DFT results

Bi4Sb2Te9 [Cm]; PBEsol+D3; theoretical bandgap 0.31 eV
PdRh3Ni4As2P2 [P1]; SevenNet-l3i5 (machine-learned potential); V/N 13.0 Å³/atom
Au2W [P6/mmm]; PBEsol; density of states N(E) averaged over approximately EF ± 0.2 eV 0.971 states/eV per atom; mean magnitude of the group velocity on the Fermi surface 2.824 10⁵ m/s; GH 66.84 GPa; Young's modulus (Voigt–Reuss–Hill average) 183.3 GPa; elastic stiffness constant C11 344.8 GPa; elastic stiffness constant C12 215.0 GPa
tetragonal TiCaO3 perovskite; SOGGA11 (remark: doubtful); me* 0.84 m0